DFT results

compound	space group	functional	electronic density of states at the Fermi level N(EF) [per eV per atom]
monoclinic Ir5CoHf6	P2/m	DFT-r2SCAN	0.53
CrCoRu2	P4/mmm	DFT-r2SCAN	0.90